Computed values

1. Hf2ZrS2Se4 (space group No. 12): HSE06+D3(BJ) lowest ω_opt(Γ) (< 0 if imaginary) 59.81 cm⁻¹
2. Sr2PtCu3 (space group No. 166): GGA-PBEsol C33 131.6 GPa, C44 35.37 GPa, Drude plasma energy ħω_p averaged over directions 3.232 eV, unscreened plasma energy in the basal plane 2.978 eV, intraband plasma energy for polarisation parallel to the c axis 3.687 eV, ⟨ρλ⟩ (orientational average) 20.48 10⁻¹⁶ Ω m²
3. SrSnSe2 (space group No. 166): GGA-PBEsol (remark: without LO-TO splitting) highest Γ-point phonon frequency 149 cm⁻¹
4. Ti2Cu3 (space group C2/m): HSEsol calculated Eg 0.0 eV
5. RbKAlF5 (space group No. 47), shear strain of +3% between the [010] and [100] directions: DD-RSH-CAM+SOC calculated Eg 13.5 eV
6. Mn2FeGe (space group No. 216): HSE03 electronic density of states near the Fermi level (within about 0.2 eV) 0.516 states/eV per atom, spin polarization around the Fermi energy -64.80 %, max. atomic spin moment ms 4.167 μ_B
7. Sn2HfSiO8 (space group No. 44): PET-MAD-S 1.6 (machine-learned potential) (remark: without LO-TO splitting) highest Γ-point phonon frequency 839 cm⁻¹
8. SrPbBr4 (space group P4/mmm): GGA-PBEsol (remark: doubtful) average electronic part of the relative permittivity 4.563, directionally averaged long-wavelength refractive index 2.136, refractive index difference ne − no -0.048
9. Sr2PdAg (space group P4/mmm): LDA cell volume per atom 25 Å3/atom
10. LaIr3Zn2 (space group No. 191): r²SCAN c-axis resistivity scaling figure of merit (ρ0λ) 7.977 10⁻¹⁶ Ω m²
11. LiMgInO3 (space group No. 44): GGA-PBEsol low-frequency dielectric constant 16
12. LaCuZnGa2 (space group No. 119): MACE-MPA-0 (machine-learned potential) (remark: without LO-TO splitting) highest Γ-point phonon frequency 194 cm⁻¹
13. CrMn2Ni (space group No. 123), under uniaxial strain of +1.5% in the [100] direction: r²SCAN (remark: doubtful) total magnetic moment per atom 1.4 Bohr magnetons per atom
14. YN2 (space group No. 15): GGA-PBEsol electron-phonon coupling constant λ 0.639, electron MFP at 300 K 3.860 nm
15. HfNi2Si2 (space group No. 139), under uniaxial strain of +2% in the [001] direction: GGA-PBEsol ρ(300 K) 12 micro-ohm cm
16. HgSc2Se2Te2 (space group No. 5), (001) in-plane biaxial strain of -1.5%: N12 E_strain 1.867 meV atom⁻¹, average in-plane stress (tensile positive) -0.537 GPa